Computed values

Crystal, Symmetry, System, Theory, Remark, Result
Zr3TaTe8, P2/m, "sheet, 1 layer", PBE+D3(BJ), doubtful, N(E) within ~0.2 eV of E_F 0.494 states/eV per atom
(11-20)-oriented trigonal Al3As2Sb surface, P3m1, 8.3 Å film, DFT (PBE), doubtful: it includes the strain energy of another functional's geometry, surface energy 0.61 J m-2
monoclinic Ga4YInAl4N10, Pm, -, DFT (PBEsol), -, ρ 6.230 g/cm3; avg. NN distance r_NN 2.091 Å; lattice parameter a 5.200 Å; lattice parameter b 3.023 Å; lattice parameter c 12.50 Å; angle between the a and c axes of the conventional cell 97.74 °
(001)-oriented orthorhombic W2MoSi6 surface, C222, 19.9 Å film, DFT (r2SCAN), doubtful: it includes the strain energy of another functional's geometry, surface energy 2.12 J m-2